Compound  Symmetry  System  Functional  Remark  Result
gas-phase dissociative ionization e⁻ + ZrF(NMe2) → ZrF + NMe2⁺ + 2 e⁻  -  -  CCSD(T)//ωB97X-D3(BJ)  not checked against measurements; a ground state's spin is unsure; the ion is taken intact, though it has a lower isomer  0 K thermochemical limit for the reaction 12.68 eV
non-crystalline In–Ga–Zn oxide with [In]:[Ga]:[Zn] = 2:3:1  -  O atom (bonded to 2 In and 2 Zn; 3.77 Å from the defect) at an O vacancy holding two H (charge +2; as one H on metal and a hydroxyl; the missing O was bonded to 2 In, 1 Ga and 1 Zn; nearest metals Ga at 1.8 Å, In at 2.2 Å, Zn at 2.5 Å, In at 2.5 Å and In at 3.6 Å)  r²SCAN  such values missed their lab check; a learned potential made the glass  electric quadrupole coupling constant C_Q of the O-17 nucleus -1.43 MHz; EFG asymmetry parameter η 0.49
Si atom at the coherent Rh/Ru interface with Rh(111) ∥ Ru(0001)  -  replacing rhodium 3.3 Å away from the interface, one solute atom every 0.75 nm², ruthenium strained -0.6% and -0.6% to fit a 1:1 ratio of surface cells at 0° rotation  r²SCAN  not checked against measurements; an idealized interface, with no sites tried inside the Ru  solute segregation energy, referenced to a substitutional site in bulk Rh (negative values favour segregation) 0.05 eV
diamond cubic Si  -  (Liᵢ–Zn_Si) defect complex, C3v-symmetric defect, net charge -1  HSE06 at r2SCAN's lattice  -  bond length r(Li–Zn) at the defect centre (64-site cell, one-point Brillouin-zone sampling) 2.339 Å
gaseous Zr(GeH3)Cl3  -  name: trichloro(germyl)zirconium  binary-encounter-Bethe (BEB) theory on Hartree-Fock orbitals with an ωB97M-V threshold  not checked against measurements; Hartree-Fock's electronic state may differ from DFT's  electron-impact TICS at 70 eV 17.1 Å²; electron-impact TICS at 100 eV 16.3 Å²; electron-impact TICS at 200 eV 12.5 Å²; electron-impact TICS at 500 eV 7.16 Å²; electron-impact TICS at 1000 eV 4.29 Å²
two-atom system of uncharged Ag and Os in free space  -  lowest electronic state found, relative to the separated-atom limit  scalar-relativistic ωB97M-V  not checked against measurements; lacks spin-orbit coupling, which matters here  interatomic potential energy U(r) at r = 1.1 Å 162.3 eV; interatomic potential energy U(r) at r = 1.2 Å 103.4 eV; interatomic potential energy U(r) at r = 1.3 Å 66.55 eV; interatomic potential energy U(r) at r = 1.4 Å 43.06 eV; interatomic potential energy U(r) at r = 1.5 Å 27.99 eV; interatomic potential energy U(r) at r = 1.6 Å 18.32 eV
hydroxylated bixbyite In2O3(111), with 3.4 bridging OH per nm²  -  band of the bend of OH bonded to three In (the lower in wavenumber of 2 such; 3 modes per cell), 1.8 nm² cell  r2SCAN+rVV10  such values missed their lab check in r2SCAN+rVV10  lower end of the band's harmonic frequency range 576 cm⁻¹; highest harmonic normal-mode frequency within the band 584 cm⁻¹
SiI₃N(C(CH₃)(NCH₃))(CH₃)* → Me-amd* + SiI₃* on the Ni/Si-terminated NiSi(111) surface  -  Me-amd: N,N'-dimethylacetamidinate  optB88-vdW//rev-vdW-DF2  the same calculation in rev-vdW-DF2 missed its lab check; a lower, chelated state may have been missed; a lower path, on which other bonds change too, may exist; only an estimate, as no saddle converged  forward barrier Ea,fwd, referenced to the adsorbed reactant 0.76 eV
reaction of Mo(C₆H₆)₂ gas with 9 CH₃OH gas to form solid molybdenum, 9 CO(g) and 12 CH₄(g)  -  -  ωB97M(2) with measured sublimation enthalpies  the same calculation in ωB97M-V missed its lab check  ΔH_rxn(298 K) -4.01 eV
V_O+NH near the interface of amorphous SiO₂ on amorphous InGaZnO₄  -  a-InGaZnO₄ side of interface 2, d = 1.2 Å  HSE06  one site in one model; this method missed its lab check  Fermi-contact term A_iso for N-14, atom of highest spin density, q = +1 31.4 MHz
α-Al2O3  R-3c  C on O's site, charge +3, spin 1/2, about C1 symmetry, nucleus: O with 1 C at 1.43 Å and 3 Al at 1.95 to 2.07 Å, 1.43 Å from the atom with the most spin  HSE06  -  site-projected net spin of p character (PAW sphere) 0.045 electrons
zinc-blende GaAs  F-43m, #216  point defect Wᵢ  DD-RSH-CAM  a lower state may be missing; spin-orbit coupling matters here, and is left out; less sure for a partly filled d or f shell; a charge may not be stable; this method missed its lab check  (3+/2+) charge transition level above the VBM 0.07 eV; (3+/2+) charge transition level below the CBM 1.50 eV
the reaction CHCN* → CH* + CN* on Al-terminated RuAl(100)  -  -  r2SCAN+rVV10//rev-vdW-DF2  the same calculation in rev-vdW-DF2 missed its lab check  forward barrier Ea,fwd, referenced to the adsorbed reactant 1.92 eV
hydrogenated amorphous carbon (a-C:H) with 36% H (modelled as C96H54)  -  one Kr atom  r2SCAN+rVV10  not checked against measurements; the glass is a bond-switching model  median permeation barrier over 5 cells (highest point on the lowest-barrier path through the glass, relative to the free gas) 2.85 eV; median ZPE-corrected permeation barrier over 5 cells, from the free gas to the highest point of the easiest path through the amorphous network 2.88 eV; activation energy for diffusion, from the most stable site to the top of the easiest path through the glass (median of 5 cells) 2.77 eV; ZPE-corrected diffusion barrier (highest point on the lowest-barrier path through the glass, relative to the most stable site, median of 5 cells) 2.78 eV
H at the CSL interface of Ru(0001) with two graphene layers  -  one solute atom per 0.82 nm², matched at 13:16 surface cells, rotated by 13.9°, graphene strained by -1% and -1%  r2SCAN+rVV10  not checked against measurements; an idealized interface, with no sites tried inside the graphene  free-surface segregation energy from an interstitial site in bulk Ru (negative if bound) (solute on the graphene fracture surface) 1.23 eV
bare NiAl(110)  -  surface Al atom (bonded to 6 Ni and 3 Al, and to N of the adsorbate; 0.2 Å above the adsorbate-free surface's top heavy atom) beside intact adsorbed SiH3(NMe2), coverage 1.08 per nm²  PBEsol ΔSCF on r2SCAN+rVV10 geometries  its lab check passed, but had no case like this  Al 2p3/2 core-level shift with respect to the substrate line 0.41 eV
Si2N2O  Cmc21  N on O's site, in its lowest form at each charge  DD-r2SCAN  the supercell may bias an open shell's anisotropy; not checked against measurements  biaxial strain coefficient of the formation energy, (001) plane, tensile strain positive, charge state q = 0 -70 meV/%; strain coefficient of the formation energy for uniaxial stress along [100], tension positive, charge state q = 0 -35 meV/%
ordered Hf₀.₅Zr₀.₅O₂  Pc, #7  (V_O–N_O) defect complex, polar orthorhombic phase, Hf and Zr in alternate (001) planes, charge 0, spin 1/2, on the O site with 1 Hf and 2 Zr at a mean 2.11 Å and the O site with 2 Hf and 2 Zr at a mean 2.19 Å, about C1 symmetry, nucleus: O with 2 Zr at 2.06 to 2.13 Å and 1 Hf at 2.14 Å, 2.13 Å from the atom with the most spin  DD-PBE0 on HSE06 geometries  -  a_iso(¹⁷O) -7.68 MHz; anisotropic ¹⁷O hyperfine coupling constant b (A∥ = a + 2b) -3.06 MHz; electric quadrupole interaction constant eQV_zz/h of O-17 1.03 MHz; integrated spin magnetization in the atom's Voronoi volume 0.045 electrons
monoclinic ZrO₂  P2₁/c, #14  point defect Oᵢ, charge -1, spin 1/2, about C1 symmetry, nucleus: O with 2 O at 2.04 to 2.32 Å and 3 Zr at 2.11 to 2.36 Å, part of the defect and with the most spin  HSE06  this charge is never the stable one  ¹⁷O A-tensor eigenvalue of smallest magnitude 39.6 MHz; ¹⁷O principal hyperfine coupling constant (middle by magnitude) 40.4 MHz; largest-magnitude principal value of the ¹⁷O hyperfine tensor -251 MHz; core-polarization contribution to the ¹⁷O isotropic hyperfine coupling constant 85.0 MHz
NO adsorbed on bare Pt(111)  -  coverage 0.94 per nm², intact  r2SCAN+rVV10  the program warned about an electronic state  sum of the net atomic Bader charges over the adsorbate -0.40 e; adsorbate-induced work-function shift, Δφ 0.07 eV; absolute value of the Hirshfeld magnetic moment on the adsorbate 0.00 Bohr magnetons
Pd(111) + 3.8 H/nm² (adsorbed on the bare surface)  -  0.79 nm² surface cell  r2SCAN+rVV10  its electronic state is in doubt; r2SCAN+rVV10's magnetism here may be an artefact  average Bader charge, before surface modification, on surface Pd atoms that receive 1 added H -0.04 e; Q_Bader (mean, after modification) of surface Pd bonded to 1 added H 0.01 e; initial mean bond distance to back-bonded Pd neighbours, intact bonds, for surface Pd that takes up 1 added H 2.754 Å; mean bond distance from surface Pd carrying 1 added H to its back-bonded Pd neighbours, intact bonds, after modification 2.762 Å
a-GaZnO (Ga:Zn = 1:1)  -  O atom (bonded to 2 Ga and 1 Zn; 2.87 Å from the defect) at an O vacancy holding one H (charge -1; as H on metal; the missing O was bonded to 2 Ga and 2 Zn; nearest metals Zn at 1.9 Å, Ga at 2.1 Å, Ga at 2.1 Å, Zn at 2.2 Å and Zn at 3.2 Å)  r²SCAN  such values missed their lab check; a learned potential made the glass; metals trap two of the electrons, and in HSE06 such forms are almost never as stable as charge +1  electric quadrupole coupling constant C_Q of the O-17 nucleus 5.97 MHz; EFG asymmetry parameter η 0.86
dissociative electron attachment to gas-phase SiFClBrI yielding SiFBrI⁻ + Cl  -  -  ωB97M-V//ωB97X-D3(BJ)  not checked against measurements  0 K thermochemical limit for the reaction 1.51 eV
bare ruthenium(0001)  -  reaction Hf(NEtMe)4 → C12H31HfN4* + H* (by C-H scission; Hf(NEtMe)4 = tetrakis(ethylmethylamido)hafnium) at a full inhibitor layer of ethanol (bound by EtOH → C2H5O* + ½ H2; 5.7 per nm²), less one molecule per cell,, surface cell area 1.57 nm², p = 10 Pa  transition-state theory on rev-vdW-DF2//r2SCAN+rVV10  not checked against measurements; assumes that the H is carried off; with estimated vibrations  log10 of the net turnover frequency in s⁻¹ at 150 °C, neglecting competing reactions -10.1; log10 of the net turnover frequency in s⁻¹ at 250 °C, neglecting competing reactions -9.5; log10 of the net turnover frequency in s⁻¹ at 350 °C, neglecting competing reactions -9.0